Calculated properties

With DFT (r2SCAN), we obtain for B on Si's site next to interstitial O in zinc-blende SiGe (space group F-43m) (an ordered alloy, charge -1) (remark: such values missed their lab check; one k-point can split like atoms by about 0.3 eV) an initial-state chemical shift of the germanium 2p binding energy for one atom 3.4 Å from the centre of the defect, referenced to the perfect lattice of -0.31 eV, a Ge 2p ΔBE (initial state, defective minus perfect crystal, 2-atom average at 3.7 Å from the defect center) of -0.44 eV, a Ge 2p ΔBE (initial state, defective minus perfect crystal, 2-atom average at 4.5 Å from the defect center) of -0.35 eV, an initial-state chemical shift of the germanium 2p binding energy for one atom 4.6 Å from the centre of the defect, referenced to the perfect lattice of -0.46 eV, an initial-state chemical shift of the germanium 2p binding energy for one atom 4.7 Å from the centre of the defect, referenced to the perfect lattice of -0.10 eV and an initial-state chemical shift of the silicon 2p binding energy for one atom 5.0 Å from the centre of the defect, referenced to the perfect lattice of -0.26 eV.

With DFT (r2SCAN), we obtain for a pair made of a nitrogen substitutional and a silicon substitutional in diamond-cubic Ge (at the experimental lattice parameters, charge state -1) (remark: such values missed their lab check; one k-point can split like atoms by about 0.3 eV) a Ge 2p ΔBE (initial state, defective minus perfect crystal, 2-atom average at 2.6 Å from the defect center) of 0.42 eV, an initial-state chemical shift of the germanium 2p binding energy for one atom 2.7 Å from the centre of the defect, referenced to the perfect lattice of -0.37 eV, a Ge 2p ΔBE (initial state, defective minus perfect crystal, 2-atom average at 3.1 Å from the defect center) of -0.10 eV, an initial-state chemical shift of the germanium 2p binding energy for one atom 3.2 Å from the centre of the defect, referenced to the perfect lattice of -0.97 eV, a Ge 2p ΔBE (initial state, defective minus perfect crystal, 4-atom average at 3.8 Å from the defect center) of -0.23 eV and an initial-state chemical shift of the germanium 2p binding energy for one atom 4.0 Å from the centre of the defect, referenced to the perfect lattice of -0.04 eV.